Calculated properties

Formula; Space group; System; Theory; Remark; Surface formation energy [J/m^2]; experiment
rock-salt HfC; Fm-3m; (001) surface, 7.0 Å film; PBE; -; 1.8; HfC (phase not stated): mean surface energy 2.13 J/m² (1723 K, multiphase equilibrium)
bismuth oxyselenide; #139; (101) face, slab thickness = 3.7 Å; revPBE+D3(BJ); doubtful: it includes the strain energy of another functional's geometry; 0.9; -